Computed values

- ZB InAs, substitutional vanadium on the In site, neutral, 2 unpaired electrons, 1e20 defects/cm³: PBEsol (partly with r2SCAN force constants) + T-matrix and Boltzmann transport (remark: the same calculation in r2SCAN missed its lab check; leaves out scattering by the defect's spin or reorientation; the host's gap nearly or wholly closes in this functional) phonon thermal conductivity at 200 K 21.8 W/m-K, phonon thermal conductivity at 400 K 10.9 W/m-K, phonon thermal conductivity at 600 K 7.02 W/m-K
- 4H-SiC (space group P63mc), Cd on Si's site, 4H polytype, hexagonal (h) Si site, charge +1, 3 unpaired electrons, no free-carrier scattering, 1e20 defects/cm³, averaged over directions: HSE06 (partly with r2SCAN force constants) + T-matrix and Boltzmann transport (remark: the same calculation in r2SCAN missed its lab check on dopants that give free carriers; the defect's scattering is probably a little low; leaves out scattering by the defect's spin or reorientation; from a small supercell, whose images affect the defect strongly) phonon thermal conductivity at 200 K 230 W/m-K, phonon thermal conductivity at 400 K 127 W/m-K, phonon thermal conductivity at 600 K 91.8 W/m-K
- zincblende ZnTe, point defect Sb_{Zn}, charge +1, no free-carrier scattering, 1e20 defects/cm³: r2SCAN + T-matrix and Boltzmann transport (remark: this method missed its lab check on dopants that give free carriers; the defect's scattering is probably a little low) phonon thermal conductivity at 200 K 10.1 W/m-K, phonon thermal conductivity at 400 K 5.86 W/m-K, phonon thermal conductivity at 600 K 4.09 W/m-K
- α-Al2O3 (space group R-3c), interstitial N, charge +3, no free-carrier scattering, 1e20 defects/cm³, averaged over directions: PBEsol (partly with r2SCAN force constants) + T-matrix and Boltzmann transport (remark: the same calculation in r2SCAN missed its lab check on dopants that give free carriers; the defect's scattering is probably a little low) phonon thermal conductivity at 200 K 43.5 W/m-K, phonon thermal conductivity at 400 K 19.8 W/m-K, phonon thermal conductivity at 600 K 13.6 W/m-K
- zinc-blende AlAs (space group F-43m), Cr on Al's site, charge -1, 4 unpaired electrons, no free-carrier scattering, 1e20 defects/cm³: PBEsol (partly with r2SCAN force constants) + T-matrix and Boltzmann transport (remark: the same calculation in r2SCAN missed its lab check on dopants that give free carriers; the defect's scattering is probably a little low; leaves out scattering by the defect's spin or reorientation; from a small supercell, whose images affect the defect strongly; sensitive to a small gap between the defect's levels) phonon thermal conductivity at 200 K 25.9 W/m-K, phonon thermal conductivity at 400 K 16.5 W/m-K, phonon thermal conductivity at 600 K 12.2 W/m-K
- diamond (C), point defect Ni_{i}, charge +1, 1 unpaired electron, no free-carrier scattering, 1e20 defects/cm³: r2SCAN + T-matrix and Boltzmann transport (remark: this method missed its lab check on dopants that give free carriers; leaves out scattering by the defect's spin or reorientation; may not be converged in the phonon mesh; rough, as its electronic state depends on the k-points; rough, as an atom is too loosely held to be harmonic) phonon thermal conductivity at 200 K 446 W/m-K, phonon thermal conductivity at 400 K 308 W/m-K, phonon thermal conductivity at 600 K 294 W/m-K
- zincblende ZnSe, point defect B_{Se}, charge -1, 2 unpaired electrons, no free-carrier scattering, 1e20 defects/cm³: HSE06 (partly with r2SCAN force constants) + T-matrix and Boltzmann transport (remark: the same calculation in r2SCAN missed its lab check on dopants that give free carriers; the defect's scattering is probably a little low; leaves out scattering by the defect's spin or reorientation; from a small supercell, whose images affect the defect strongly) phonon thermal conductivity at 200 K 19.6 W/m-K, phonon thermal conductivity at 400 K 10.2 W/m-K, phonon thermal conductivity at 600 K 6.63 W/m-K
- zincblende GaSb (space group F-43m, cubic), point defect H_{i}, charge -1, no free-carrier scattering, 1e20 defects/cm³: PBEsol (partly with r2SCAN force constants) + T-matrix and Boltzmann transport (remark: the same calculation in r2SCAN missed its lab check on dopants that give free carriers; the defect's scattering is probably a little low; from a small supercell, whose images affect the defect strongly; the host's gap nearly or wholly closes in this functional) phonon thermal conductivity at 200 K 20.5 W/m-K, phonon thermal conductivity at 400 K 11.7 W/m-K, phonon thermal conductivity at 600 K 8.11 W/m-K
- monoclinic ZrO2 (space group P21/c, monoclinic), point defect Fe_{Zr}, charge -1, 5 unpaired electrons, no free-carrier scattering, 1e20 defects/cm³, averaged over directions: r2SCAN + T-matrix and Boltzmann transport (remark: this method missed its lab check on dopants that give free carriers; the defect's scattering is probably a little low; leaves out scattering by the defect's spin or reorientation; the host's anharmonic force constants fit less well than usual) phonon thermal conductivity at 200 K 13.4 W/m-K, phonon thermal conductivity at 400 K 7.13 W/m-K, phonon thermal conductivity at 600 K 5.09 W/m-K
- zincblende GaAs, point defect Ir_{Ga}, charge +1, 1 unpaired electron, no free-carrier scattering, 1e20 defects/cm³: PBEsol (partly with r2SCAN force constants) + T-matrix and Boltzmann transport (remark: the same calculation in r2SCAN missed its lab check on dopants that give free carriers; the defect's scattering is probably a little low; leaves out scattering by the defect's spin or reorientation; rough, as its electronic state depends on the k-points) phonon thermal conductivity at 200 K 19.5 W/m-K, phonon thermal conductivity at 400 K 12.0 W/m-K, phonon thermal conductivity at 600 K 8.72 W/m-K
- rhombohedral ZnInGaO4 (space group R3m, rhombohedral), point defect Sr_{In}, ordered model, charge -1, no free-carrier scattering, 1e20 defects/cm³, averaged over directions: r2SCAN + T-matrix and Boltzmann transport (remark: this method missed its lab check on dopants that give free carriers; the defect's scattering is probably a little low; the real, disordered material conducts heat much less well) phonon thermal conductivity at 200 K 37.9 W/m-K, phonon thermal conductivity at 400 K 16.0 W/m-K, phonon thermal conductivity at 600 K 10.1 W/m-K
- wurtzite GaN (space group P63mc, hexagonal), point defect Al_{i}, charge +1, no free-carrier scattering, 1e20 defects/cm³, averaged over directions: PBEsol (partly with r2SCAN force constants) + T-matrix and Boltzmann transport (remark: the same calculation in r2SCAN missed its lab check on dopants that give free carriers; the defect's scattering is probably a little low; rough, as an atom is too loosely held to be harmonic) phonon thermal conductivity at 200 K 113 W/m-K, phonon thermal conductivity at 400 K 66.7 W/m-K, phonon thermal conductivity at 600 K 49.9 W/m-K
- monoclinic HfO2, point defect Cu_{Hf}, charge -2, 1 unpaired electron, Cu relaxed off the site, no free-carrier scattering, 1e20 defects/cm³, averaged over directions: r2SCAN + T-matrix and Boltzmann transport (remark: this method missed its lab check on dopants that give free carriers; the defect's scattering is probably a little low; leaves out scattering by the defect's spin or reorientation; the host's anharmonic force constants fit less well than usual) phonon thermal conductivity at 200 K 14.8 W/m-K, phonon thermal conductivity at 400 K 8.01 W/m-K, phonon thermal conductivity at 600 K 5.68 W/m-K
- beta-Si3N4, point defect Se_{N}, 2c (on the threefold axis) N site, charge -1, no free-carrier scattering, 1e20 defects/cm³, averaged over directions: HSE06 (partly with r2SCAN force constants) + T-matrix and Boltzmann transport (remark: the same calculation in r2SCAN missed its lab check on dopants that give free carriers; the defect's scattering is probably a little low; may not be converged in the phonon mesh; this method makes the pure crystal's conductivity far too high) phonon thermal conductivity at 200 K 103 W/m-K, phonon thermal conductivity at 400 K 59.2 W/m-K, phonon thermal conductivity at 600 K 43.7 W/m-K